Ru-for-Co substitution at the coincidence-site-lattice interface of CoSi$_2$(111) and 3C-SiC(111), both Si-terminated, most compressed Co site substituted (one solute per 1.10 nm²), 9:13 commensurate cells, misorientation 13.9°, SiC strains 1.5% and 1.5% / DFT (r2SCAN) (remark: not checked against measurements; an idealized interface, with no sites tried inside the SiC) / segregation energy from a substitutional site in bulk CoSi2 (negative if bound) -0.30 eV
self-trapped holes (a peroxide at charge +2) in amorphous InGaZnO4 (cooled at 270 K/ps), in a few-Å radius around a VBM O site, initial first shell: 3 Zn at 1.94, 1.99, 2.00 Å and 1 In at 2.22 Å / HISS (remark: a learned potential made the glass; not checked against measurements, and a related check on crystals missed; one site in one model) / transition level below conduction band (+2/0) 1.63 eV / transition level above valence band (+2/0) 1.88 eV